Computed values

Q: What does DFT (r2SCAN) give for orthorhombic In₃Ca₇N₂ [Cmmm, orthorhombic]?
A: The G-modulus is 34 GPa and the modulus of elasticity is 82 GPa.

Q: What does r2SCAN with the gap of HSE06, with independent particles give for monoclinic Mg₂Te₃O₈ [C2/c, monoclinic]?
A: The extinction coefficient κ of the film at a wavelength of 532 nm is 0.00 and the film refractive index at 532 nm is 1.98.

Task: estimate the DFT (r2SCAN) result for orthorhombic Zr₄C₃O [Cmmm, orthorhombic].
Answer: r2SCAN resistivity of a square wire of width 8 nm at 300 K, including any spin-orbit correction 24.8 μΩ·cm, r2SCAN Drude scattering time τ of electrons at 300 K, including any SOC correction 11.6 fs, electrical resistivity due to phonon scattering at 77 K in the Ziman approximation, using r2SCAN with any correction for spin-orbit interaction 1.15 μΩ·cm, plasma frequency (r2SCAN, with any SOC correction) 4.91 eV, temperature coefficient of the phonon-limited resistivity at 300 K (r2SCAN, with any spin-orbit correction) 0.473 % per K and resistivity along the most resistive direction divided by that along the least resistive (r²SCAN, any spin-orbit correction included) 1.31

Q: What does r2SCAN+rVV10 give for tetragonal Sc₂SrO₂ [I4/mmm, tetragonal]?
A: The K_0 is 46 GPa.